Simulation summary

With TASK on r²SCAN geometries, we obtain for zinc-blende SiC (3C, F-43m) with 3.12% Se substitution on the C sublattice (1.5×10²¹ dopants/cm³) (periodic array of neutral dopants, at the undoped r2SCAN lattice, no spin-orbit coupling) (remark: not checked against measurements) a Fermi level above the conduction band edge (undoped host with as many electrons in rigid bands) of 1.031 eV and a density of states at the Fermi level (undoped host with as many electrons in rigid bands) of 5.2e+21 per eV per cm³.
With r²SCAN, we obtain for rutile GeO2 (P42/mnm) with a 2.08% Ta fraction on the Ge sublattice (7.5×10²⁰ cm⁻³) (periodic array of neutral dopants, at the undoped r2SCAN lattice, no spin-orbit coupling) (remark: not checked against measurements; dopant states pin the Fermi level, so the carrier count is an estimate) a Fermi level above the conduction band edge (undoped host with as many electrons in rigid bands) of 0.427 eV and a density of states at the Fermi level (undoped host with as many electrons in rigid bands) of 7.9e+20 per eV per cm³.
With r²SCAN, we obtain for AlAs (F-43m) with Te on 6.25% of the As sites (1.4×10²¹ cm⁻³) (periodic array of neutral dopants, at the undoped r2SCAN lattice, no spin-orbit coupling) (remark: not checked against measurements) a Fermi level above the conduction band edge (undoped host with as many electrons in rigid bands) of 0.485 eV and a density of states at the Fermi level (undoped host with as many electrons in rigid bands) of 5.2e+21 per eV per cm³.
With LAK on r²SCAN geometries, we obtain for I-doped wurtzite CdSe (P6₃mc) with 6.25% of the Se sites replaced by I (1.1×10²¹ cm⁻³) (periodic array of neutral dopants, at the undoped r2SCAN+rVV10 lattice, no spin-orbit coupling) (remark: not checked against measurements) a Fermi level above the conduction band edge (undoped host with as many electrons in jellium) of 1.422 eV.
Calculations on cubic SrTiO3 (Pm-3m) with F/(F+O) = 4.17% (2.1×10²¹ cm⁻³) (periodic array of neutral dopants, at the undoped r2SCAN lattice, no spin-orbit coupling) with r²SCAN (remark: not checked against measurements; forms that distort the whole host were lower) yield a Fermi level above the conduction band edge (undoped host with as many electrons in rigid bands) of 0.220 eV and a density of states at the Fermi level (undoped host with as many electrons in rigid bands) of 1.6e+22 per eV per cm³.
Calculations on heavily La-doped ZnO (P6₃mc) at a doping level of 5.9×10²⁰ cm⁻³ (1.39% of Zn replaced) (periodic array of neutral dopants, at the undoped r2SCAN lattice, no spin-orbit coupling) with LAK on r²SCAN geometries (remark: not checked against measurements) yield a Fermi level above the conduction band edge (undoped host with as many electrons in jellium) of 0.836 eV.
With HSE06 on r²SCAN geometries, we obtain for cubic In2O3 (space group Ia-3) in which Br replaces 2.08% of the O atoms (9.5×10²⁰ cm⁻³) (periodic array of neutral dopants, at the undoped r2SCAN lattice, no spin-orbit coupling) (remark: not checked against measurements) a Fermi level above the conduction band edge of 1.219 eV.
Calculations on GaSb (F-43m) with Sn on 1.56% of the Ga sites (2.7×10²⁰ cm⁻³) (periodic array of neutral dopants, at the undoped r2SCAN+rVV10 lattice, no spin-orbit coupling) with LAK on r²SCAN geometries (remark: not checked against measurements; the sampled k-points may miss some valleys) yield a Fermi level above the conduction band edge (undoped host with as many electrons in jellium) of 0.348 eV.
With r²SCAN, we obtain for Cl-doped wurtzite CdSe (P6₃mc) with 6.25% of the Se sites replaced by Cl (1.1×10²¹ cm⁻³) (periodic array of neutral dopants, at the undoped r2SCAN+rVV10 lattice, no spin-orbit coupling) (remark: not checked against measurements) a Fermi level above the conduction band edge (undoped host with as many electrons in jellium) of 1.508 eV.
With LAK on r²SCAN geometries, we obtain for anatase TiO2 (I41/amd) with Ta/(Ta+Ti) = 1.56% (4.6×10²⁰ cm⁻³) (periodic array of neutral dopants, at the undoped r2SCAN lattice, no spin-orbit coupling) (remark: not checked against measurements) a Fermi level above the conduction band edge (undoped host with as many electrons in rigid bands) of 0.206 eV and a density of states at the Fermi level (undoped host with as many electrons in rigid bands) of 3.7e+21 per eV per cm³.
Calculations on Zn2SnO4 (P4122) with 12.5% Ga substitution for Zn (3.1×10²¹ cm⁻³) (periodic array of neutral dopants, site beside 6 O, at the undoped r2SCAN lattice, site symmetry 2, no spin-orbit coupling) with LAK on r²SCAN geometries (remark: not checked against measurements; another form is close in energy, and other methods may prefer it) yield a Fermi level above the conduction band edge (undoped host with as many electrons in jellium) of 1.916 eV.
With r²SCAN, we obtain for InGaZnO4 in the R3m structure with 11.1% Te occupancy of the In positions (dopant density 1.4×10²¹ cm⁻³) (crystal with Ga and Zn in separate layers, periodic array of neutral dopants, at the undoped r2SCAN lattice, site symmetry m, no spin-orbit coupling) (remark: not checked against measurements; another form is close in energy, and other methods may prefer it) a Fermi level above the conduction band edge (undoped host with as many electrons in rigid bands) of 1.338 eV and a density of states at the Fermi level (undoped host with as many electrons in rigid bands) of 2.1e+21 per eV per cm³.